Q: What does r²SCAN+rVV10 give for KInBr2 (Fm-3m)?
A: The total magnetic moment per atom is 0.00 μ_B/atom.

Q: What does r2SCAN give for the niobium ruthenium silicide Nb<sub>2</sub>RuSi (Cmmm)?
A: The formation energy per atom is -0.24 eV per atom.

Q: What does r2SCAN give for the scandium vanadium antimonide ScV<sub>2</sub>Sb (Fm-3m)?
A: The formation energy per atom is -0.37 eV per atom.

Task: estimate the r²SCAN+U result for double perovskite Sr<sub>2</sub>NiIrO<sub>6</sub> (P2<sub>1</sub>/c).
Answer: mass density 7.12 g/cm^3

Measurements on Ag2PbGeS4 (phase not stated) find a formation enthalpy of -303.6 kJ/mol (298 K, saturated solid solution based on the compound, extrapolated from 240-290 C, EMF).
Task: estimate the r2SCAN result for Ag2PbGeS4 (Pmn21).
Answer: formation energy per atom -0.39 eV per atom

Task: estimate the r2SCAN result for KLaS4 (I-42d).
Answer: mass density 2.99 g/cm^3, energy relative to competing phases 52 meV atom⁻¹ and energy of cohesion 4.20 eV per atom

Q: What does r2SCAN give for the manganese selenide Mn<sub>4</sub>Se<sub>5</sub> (C2/m)?
A: The formation energy per atom is -0.82 eV per atom.

Q: What does optB86b-vdW give for Rh4SbTe7 (R3)?
A: The mass density is 8.70 g/cm^3, the energy relative to competing phases is 11 meV atom⁻¹ and the electronic density of states at the Fermi level N(E<sub>F</sub>) is 0.67 per eV per atom.

Q: What does PBEsol+DMFT at 600 K, paramagnetic give for the iron scandium oxide FeScO<sub>2</sub> (R-3m) (double counting: following, kelvin: 600)?
A: The paramagnetic DFT+DMFT gap is 1.1 eV, the largest long-lived local moment of the paramagnet along a single axis from dynamical mean-field theory is 3.1 μB and the largest instantaneous local magnetic moment along one axis from DMFT is 3.13 μB.

Task: estimate the r2SCAN result for CsPaOCl<sub>4</sub> (P4/mcc) (no spin).
Answer: formation energy per atom -2.60 eV per atom

Q: What does r²SCAN+U fit to orders give for cubic perovskite TlNiF<sub>3</sub> (transition: Néel)?
A: The Curie–Weiss temperature Θ<sub>CW</sub> from exchange parameters fitted to magnetic orderings is -241 K, the magnon bandwidth from energy mapping is 57 meV and the spin-wave velocity (total-energy mapping) is 20.6 km s⁻¹.

Q: What does r²SCAN+U give for the barium nickel oxide BaNi<sub>2</sub>O<sub>6</sub> (P-31m)?
A: The volume per atom is 13.1 Å^3/atom.